Simulation summary

[r²SCAN+rVV10] V-on-Mo substitutional defect in freestanding 1L-MoS2 (2H, biaxial strain ε = +2%) (remark: not checked against measurements): formation energy when neutral (from bcc V and bcc Mo) = 0.09 eV
[HSE06 hybrid DFT] NH substituting for Se in freestanding monolayer 2H-WSe2 (remark: a lower bound, as the guest's own compounds aren't counted; not checked against measurements): formation energy when neutral (W-rich, with N from N2 gas and H from H2 gas) = -1.02 eV, formation energy when neutral (Se-rich, with N from N2 gas and H from H2 gas) = -0.05 eV
[rev-vdW-DF2] substitutional Mo on the W site in freestanding 2H-WS2 monolayer (remark: a lower bound, as the guest's own compounds aren't counted; not checked against measurements): formation energy when neutral (W-rich, with Mo from bcc Mo) = -0.21 eV, formation energy when neutral (S-rich, with Mo from bcc Mo) = -2.70 eV